{"compound": "monoclinic HfO2", "space_group": "P21/c", "system": "N on O's site next to Zr on Hf's site, charge +2, spin 1/2, on the O site with 3 Hf at a mean 2.08 Å, about C1 symmetry, nucleus: Hf with 7 O at 2.03 to 2.26 Å, 3.1 Å from the atom with the most spin", "method": "r2SCAN on HSE06 geometries", "remark": "the isotropic part lacks core polarization", "isotropic hyperfine coupling constant of ¹⁷⁷Hf [MHz]": 26.1, "axial part (A∥ − A_iso)/2 of the ¹⁷⁷Hf hyperfine tensor [MHz]": 2.58}